Simulation summary

hydroxylated monoclinic HfO2(-111), with 2.3 terminal OH and 2.3 bridging OH per nm², surface Hf atom (bonded to 6 O, and to O of the adsorbate; 1.8 Å below the adsorbate-free surface's top heavy atom; one of 2 alike) beside reacted MeSO3H (split into CH3O3S (on Hf) and H (on O)), coverage 0.76 per nm² by r2SCAN ΔSCF on r2SCAN+rVV10 geometries (remark: its lab check passed, but had no case like this; other products may be lower; less sure for a transition metal in a compound) → ΔBE(Hf 4f7/2) vs. the substrate peak 0.13 eV, initial-state contribution to the substrate-referenced hafnium 4f7/2 binding-energy shift 0.06 eV, final-state (screening) contribution to the Hf 4f7/2 binding energy shift from the substrate line 0.07 eV
P21/c HfO2 with 6.25% of the cations replaced by Gd, charge-balanced by O vacancies at 1.56% site concentration, coherent with the (001) plane of the polar phase at +3% biaxial strain, in its own most stable orientation, one SQS supercell (Hf30Gd2O63) by r²SCAN (remark: not checked against measurements) → mean static k value at fixed strain 18.1, low-frequency clamped dielectric constant normal to the film, long and twofold axes in-plane 19.6, orientationally averaged ε∞ 4.47, lowest principal static dielectric constant at constant strain 15.7, intermediate principal clamped static permittivity ε^S 18.8, highest principal static k value at fixed strain 19.8